{"compound": "PdCoO2 on Si(111)", "method": "DFT-r2SCAN", "interface energy per unit area [J m⁻²]": -5.52}
{"compound": "tetragonal CuAl₂(101) on top of orthorhombic BiTi₈O₇(010)", "method": "r2SCAN+rVV10", "work of interfacial separation [J m⁻²]": 1.64, "d_min (film–substrate) [Å]": 2.76, "junction contact potential [eV]": 1.43}
{"compound": "orthorhombic TiGe₂(010)/tetragonal SrAu₂O₄(110) interface", "method": "r2SCAN+rVV10 with HSE06 band edges", "remark": "this method failed a lab check: a barrier's change between two metals on one substrate", "n-type SBH [eV]": 1.08, "p-type SBH [eV]": 2.05}
{"compound": "trigonal MgAl₂C₂(101̄1) covered by perovskite YScO₃(100)", "method": "r2SCAN+rVV10 with HSE06 band edges", "valence band offset Ev(film) − Ev(substrate) [eV]": -3.29, "conduction band offset Ec(film) − Ec(substrate) [eV]": 0.484}
{"compound": "Cmcm Ta3N5(023) on Cmcm MgTi2O5(023)", "method": "r2SCAN+rVV10", "work of interfacial separation [J m⁻²]": 2.18, "d_min (film–substrate) [Å]": 1.96, "interfacial dipole [eV]": 0.809}
{"compound": "cubic Ag₇Sn", "space_group": "Fm3̄m", "method": "DFT-r2SCAN", "density [g/cm^3]": 10.09, "decomposition energy ΔEd (compound minus competing phases) [meV per atom]": 12, "cohesive energy [eV/atom]": 2.91, "Fermi-level density of states [per eV per atom]": 0.21}
{"compound": "ScHf5", "space_group": "P-62m", "method": "DFT-r2SCAN", "cell volume per atom [Å^3/atom]": 22.4}
{"compound": "GaP₀.₇₅Sb₀.₂₅/Al₀.₀₆₂₅Ga₀.₉₃₇₅P interface grown on GaP(001)", "method": "HSE06 with spin–orbit coupling", "conduction band offset Ec(second layer) − Ec(first layer) [eV]": 0.160, "valence band offset Ev(first layer) − Ev(second layer) [eV]": 0.812, "calculated energy gap of the first layer [eV]": 1.25, "calculated energy gap of the second layer [eV]": 2.22}
{"compound": "cubic CsAu(100) on top of orthorhombic MoO₃(100)", "method": "r2SCAN+rVV10", "work of interfacial separation [J m⁻²]": 0.682, "d_min (film–substrate) [Å]": 2.89, "interfacial dipole [eV]": -5.34}
{"compound": "CdS₀.₈₁₂₅Te₀.₁₈₇₅/Hg₀.₄₃₇₅Zn₀.₅₆₂₅Se interface grown on Zn₀.₁₂₅Mg₀.₈₇₅Se(001)", "method": "HSE06 with spin–orbit coupling", "conduction band offset Ec(second layer) − Ec(first layer) [eV]": -0.337, "valence band offset Ev(first layer) − Ev(second layer) [eV]": -0.171, "calculated energy gap of the first layer [eV]": 1.48, "calculated energy gap of the second layer [eV]": 0.975}
{"compound": "fcc Au(110) on top of monoclinic BiScO₃(010)", "method": "r2SCAN+rVV10", "d_min (film–substrate) [Å]": 2.12}
{"compound": "Pnnm NiSb2(101) on Pm-3m Na3OCl(100)", "method": "r2SCAN+rVV10 with HSE06 band edges", "remark": "this method failed a lab check: a barrier's change between two metals on one substrate", "n-type SBH [eV]": 0.257, "p-type SBH [eV]": 3.40}
{"compound": "rhombohedral Al₂O₃(0001) covered by orthorhombic BaCu₂Se₂(001)", "method": "r2SCAN+rVV10 with HSE06 band edges", "valence band offset Ev(film) − Ev(substrate) [eV]": 2.92, "conduction band offset Ec(film) − Ec(substrate) [eV]": -3.59}
{"compound": "cubic LaZn(100) on top of orthorhombic BaTiO₃(100)", "method": "r2SCAN+rVV10", "d_min (film–substrate) [Å]": 2.49, "interfacial dipole [eV]": -0.995}
{"compound": "α-B₆O(011̄2) on top of orthorhombic AlGaN₂(100) [wurtzite (11-20)]", "method": "r2SCAN+rVV10", "work of interfacial separation [J m⁻²]": 3.73, "d_min (film–substrate) [Å]": 1.52, "interfacial dipole [eV]": 0.913}
{"compound": "Fm-3m Rh(111) on P-3m1 AgScSe2(10-12)", "method": "r2SCAN+rVV10 with HSE06 band edges", "remark": "this method failed a lab check: a barrier's change between two metals on one substrate", "n-type SBH [eV]": 0.542, "p-type SBH [eV]": 0.809}